Calculated properties

Compound; Case; Functional; Cl–Ge distance for the bond formed in the reaction, in the product [angstrom]
otherwise adsorbate-free Ge(001)-(2×1); "reaction SiCl2* → SiCl* + Cl* (decomposition of an adsorbed fragment; the group's Cl moves to a surface Ge atom that is bonded to its site) bridging neighbouring atoms of two dimers in one row (Ge and Ge), A = 2.56 nm² per surface cell"; r2SCAN+rVV10; 2.20